First-principles data

As measured, As2O3 (P21/c) has a band gap of 4.0 eV (monoclinic).
Q: What does optB86b-vdW give for claudetite (As2O3)?
A: The calculated band gap is 3.82 eV.

Experimentally, LiSrAl3N4 (P-1) has a band gap of 4.7 eV.
Task: estimate the RPBE result for LiSrAl3N4 (P-1).
Answer: calculated band gap 2.98 eV